Calculated properties

Q: What does SevenNet-l3i5 (machine-learned potential) give for VSiW (I4mm)?
A: The bulk modulus B_0 is 230 GPa.

Q: What does HSE06 give for Au₂AgZn (P4/mmm)?
A: The mean atomic volume is 17 Å³ per atom.

Q: What does r2SCAN+D3(BJ) give for HfSnPtSe₆ (R3) (at p = 4.5 GPa)?
A: The mean atomic volume is 22 Å³ per atom.

Task: estimate the HSE06 result for Hf3ZrTa2Nb2Ge4 (C2).
Answer: E_form -0.7 eV atom⁻¹

Q: What does PET-OMAD-S (machine-learned potential) give for ilmenite-type MgSiO₃ (+4.5% uniaxial deformation along [0001], cell otherwise fixed)?
A: The strain-induced change in total energy is 17.88 meV per atom and the uniaxial stress (tension positive) is 13.67 GPa.

Q: What does r2SCAN give for ReAlSi (I4mm)?
A: The mean atomic volume is 13 Å³ per atom.

Q: What does HSE06 give for CsZnP (P6̄m2)?
A: The bulk modulus B_0 is 36 GPa.

Task: estimate the r2SCAN result for W₂Co₃Cu (R3̄m) (in the unit cell of Nb₂Co₃Cu) (remark: doubtful: the cells may be in different spin or electronic states, so their differences needn't come from the stated change).
Answer: near-Fermi-level density of states (DOS, window half-width ≈ 0.2 eV) 0.861 states/eV per atom